Computed values

Within HSE, K3LaF6 (010) [C2/m] (film 10.0 angstroms in thickness) is found to have a surface energy γ of 0.3 J/m^2.

LaScNiP2 (10-10) [P6_3mc] (film 6.9 angstroms in thickness) was studied in HSE (remark: doubtful: it includes the strain energy of another functional's geometry), where its surface energy γ equals 1.7 J/m^2.

Within r²SCAN, the (001) surface of BeP2 (beryllium diphosphide) [P2_1/c] (film 3.4 angstroms in thickness) is found to have a surface energy γ of 0.8 J/m^2.

ZrIn2Ga (100) [I4/mmm] (film 4.1 angstroms in thickness) was studied in GGA-PBEsol, where its surface energy γ equals 1.4 J/m^2.

Within vdW-DF2, Sc4Rh5In (101) [P4/mmm] (film 12.6 angstroms in thickness) (remark: doubtful: it includes the strain energy of another functional's geometry) is found to have a surface energy γ of 1.8 J/m^2.

Within MACE-MPA-0 (machine-learned potential), the (100) surface of TaNbMo2 [Cmm2] (9.5 Å film) is found to have a surface energy γ of 3.0 J/m^2.

Within mBEEF, Ca2LaIr (100) [Pnma] (film 7.5 angstroms in thickness) (remark: doubtful: it includes the strain energy of another functional's geometry) is found to have a surface energy γ of 0.7 J/m^2.

Ti2WB2 (100) [P4/mbm] (film 12.0 angstroms in thickness) was studied in r²SCAN+D3(BJ)-ATM, where its surface energy γ equals 3.8 J/m^2.